Computed values

[PBE0-D3(BJ)] gas-phase reaction Si(OEt)4 → Si(OEt)3 + OEt: Si-O distance to the leaving ligand in the reactant = 1.626 Å, total Wiberg-Mayer bond order to the leaving ligand = 0.77, relaxed force constant of the bond that breaks = 489 N/m, Bader charge on the leaving ligand in the reactant = -0.82 e, electronic dissociation energy to unrelaxed fragments = 519 kJ/mol
[PBE0-D3(BJ)] gas-phase reaction SiF2(OH)2 → SiF2(OH) + OH: Si-O distance to the leaving ligand in the reactant = 1.616 Å, total Wiberg-Mayer bond order to the leaving ligand = 0.82, relaxed force constant of the bond that breaks = 532 N/m, Bader charge on the leaving ligand in the reactant = -0.81 e, electronic dissociation energy to unrelaxed fragments = 568 kJ/mol